isolated slab with 3 metal-atom layers built from bulk antipolar Pbca HfO2 in the (201) orientation, indexed on a 10.0 × 5.2 × 5.0 Å cell, bare by r2SCAN+rVV10 (remark: this method missed its lab check; the film left that phase as it relaxed, and what it became depends on the search) => relative change in interlayer spacing from the bulk value for cation layers 1 and 2 (layer 1 at the surface, mean of the two faces) -8.2 %
free-standing (001) slab of tetragonal (P42/nmc) ZrO2 with 6 cation layers, indexed on a 3.6 × 3.6 × 5.2 Å cell, with 1 × (3 O replaced by 2 N) on each face per 26 Å² cell by r2SCAN+rVV10 (remark: not checked against measurements; it may have no barrier to the lower form; only metastable) => relative change in interlayer spacing from the bulk value for cation layers 1 and 2 (layer 1 at the surface, mean of the two faces) -9.7 %, relative change in interlayer spacing from the bulk value for cation layers 2 and 3 (layer 1 at the surface, mean of the two faces) 0.0 %, relative change in interlayer spacing from the bulk value for cation layers 3 and 4 (layer 1 at the surface, mean of the two faces) -0.1 %